HSE06 predicts that AuCu2Sn3 (P63/mmc) (remark: doubtful: it includes the strain energy of another functional's geometry) has an E<sub>form</sub> of -0.07 eV per atom.